1. monoclinic CdAt3 [C2, #5], neutral missing astatine atom (V(At)) (site 3 of 4), 32 atoms/cell: r2SCAN mean radial displacement of the defect's first coordination shell (positive outward) -0.422 Å, maximum displacement of a host atom from its unrelaxed position 1.079 Å
2. cubic CaYAuAg [F-43m, #216], neutral missing calcium atom (V(Ca)), 32 atoms/cell: r2SCAN mean radial displacement of the defect's first coordination shell (positive outward) 0.061 Å, maximum displacement of a host atom from its unrelaxed position 0.120 Å
3. trigonal Zr3Ta2AlC2 [P3m1, #156], neutral missing zirconium atom (V(Zr)) (site 3 of 3), 32 atoms/cell: r2SCAN mean radial displacement of the defect's first coordination shell (positive outward) 0.087 Å, maximum displacement of a host atom from its unrelaxed position 0.089 Å
4. trigonal ordered Hf0.2Ti0.8S2 [P-3m1, #164], neutral missing titanium atom (V(Ti)) (site 1 of 2), 45 atoms/cell: r2SCAN+D3(BJ) mean radial displacement of the defect's first coordination shell (positive outward) -0.200 Å, maximum displacement of a host atom from its unrelaxed position 0.831 Å
5. Mg4Pt2PdAu [R-3m], neutral Au vacancy, 32-atom cell: r2SCAN mean radial displacement of the defect's first coordination shell (positive outward) -0.085 Å, maximum displacement of a host atom from its unrelaxed position 0.090 Å
6. triclinic ordered In0.2Ga0.6Al0.2Sb [P1, #1], neutral missing antimony atom (V(Sb)) (next to 1 Al and 3 Ga), 30 atoms/cell: PBEsol mean radial displacement of the defect's first coordination shell (positive outward) -0.603 Å, maximum displacement of a host atom from its unrelaxed position 1.234 Å
7. orthorhombic PtPdAg14 [Amm2, #38], neutral platinum-on-silver antisite defect (Pt(Ag)) (site 2 of 7), 32 atoms/cell: r2SCAN mean radial displacement of the defect's first coordination shell (positive outward) -0.016 Å, maximum displacement of a host atom from its unrelaxed position 0.022 Å
8. monoclinic K4ThO4 [C2/m, #12], neutral thorium-on-potassium antisite defect (Th(K)) (4-fold site), 27 atoms/cell: r2SCAN mean radial displacement of the defect's first coordination shell (positive outward) -0.384 Å, maximum displacement of a host atom from its unrelaxed position 0.589 Å
9. tetragonal KLi2F3 [I4/mmm, #139], neutral missing lithium atom (V(Li)), 54 atoms/cell: r2SCAN mean radial displacement of the defect's first coordination shell (positive outward) 0.150 Å, maximum displacement of a host atom from its unrelaxed position 0.397 Å
10. Ga3AlAs4 [P3m1], neutral As-on-Ga antisite (site 2 of 6), 48-atom cell: r2SCAN mean radial displacement of the defect's first coordination shell (positive outward) 0.145 Å, maximum displacement of a host atom from its unrelaxed position 0.167 Å
11. tetragonal Fr2MgH4 [I4/mmm, #139], neutral missing hydrogen atom (V(H)) (6-fold site), 35 atoms/cell: r2SCAN mean radial displacement of the defect's first coordination shell (positive outward) 0.176 Å, maximum displacement of a host atom from its unrelaxed position 0.176 Å
12. CuMn2InSe4 [I-42m], neutral Cu-on-Se antisite, 32-atom cell: PBEsol mean radial displacement of the defect's first coordination shell (positive outward) -0.605 Å, maximum displacement of a host atom from its unrelaxed position 0.776 Å
13. cubic Cu3PS4 (copper(I) tetrathiophosphate) [P-43m, #215], neutral sulfur-on-phosphorus antisite defect (S(P)), 32 atoms/cell: r2SCAN mean radial displacement of the defect's first coordination shell (positive outward) 0.227 Å, maximum displacement of a host atom from its unrelaxed position 0.227 Å
14. trigonal ZrRhAs [P31m, #157], neutral rhodium-on-zirconium antisite defect (Rh(Zr)), 27 atoms/cell: r2SCAN mean radial displacement of the defect's first coordination shell (positive outward) -0.019 Å, maximum displacement of a host atom from its unrelaxed position 0.188 Å
15. AgMnSe2 [P-3m1], neutral Se vacancy, 36-atom cell: r2SCAN mean radial displacement of the defect's first coordination shell (positive outward) -0.296 Å, maximum displacement of a host atom from its unrelaxed position 0.682 Å
16. rhombohedral PrC3O6H3 [R3m, #160], neutral missing oxygen atom (V(O)) (2-fold site), 26 atoms/cell: PBEsol mean radial displacement of the defect's first coordination shell (positive outward) -0.523 Å, maximum displacement of a host atom from its unrelaxed position 0.873 Å
17. tetragonal MnFeSi2 [P4/mmm, #123], neutral missing silicon atom (V(Si)), 32 atoms/cell: r2SCAN mean radial displacement of the defect's first coordination shell (positive outward) -0.043 Å, maximum displacement of a host atom from its unrelaxed position 0.118 Å
18. monoclinic Ti7CN6 [C2/m, #12], neutral missing titanium atom (V(Ti)) (site 3 of 4), 42 atoms/cell: r2SCAN mean radial displacement of the defect's first coordination shell (positive outward) 0.071 Å, maximum displacement of a host atom from its unrelaxed position 0.114 Å
19. tetragonal Cr2Pd9Sb [P4/mmm, #123], neutral missing palladium atom (V(Pd)) (site 2 of 4), 24 atoms/cell: r2SCAN mean radial displacement of the defect's first coordination shell (positive outward) -0.036 Å, maximum displacement of a host atom from its unrelaxed position 0.071 Å
20. orthorhombic Ir3B2 [Fdd2, #43], neutral missing boron atom (V(B)), 30 atoms/cell: r2SCAN mean radial displacement of the defect's first coordination shell (positive outward) -0.039 Å, maximum displacement of a host atom from its unrelaxed position 0.107 Å
21. tetragonal Ga2GeBi [I-42d, #122], neutral missing germanium atom (V(Ge)), 32 atoms/cell: PBEsol mean radial displacement of the defect's first coordination shell (positive outward) -0.612 Å, maximum displacement of a host atom from its unrelaxed position 0.614 Å
22. tetragonal Ba8Sb4OH2 [I4/mmm, #139], neutral missing barium atom (V(Ba)) (next to 4 H), 30 atoms/cell: r2SCAN mean radial displacement of the defect's first coordination shell (positive outward) 0.177 Å, maximum displacement of a host atom from its unrelaxed position 0.236 Å
23. Fe13Co3 [P4/mmm], neutral Fe-on-Co antisite (site 1 of 3), 32-atom cell: PBEsol mean radial displacement of the defect's first coordination shell (positive outward) 0.003 Å, maximum displacement of a host atom from its unrelaxed position 0.003 Å
24. trigonal SrMgCu2Si2 [P-3m1, #164], neutral copper-on-silicon antisite defect (Cu(Si)), 24 atoms/cell: r2SCAN mean radial displacement of the defect's first coordination shell (positive outward) 0.036 Å, maximum displacement of a host atom from its unrelaxed position 0.101 Å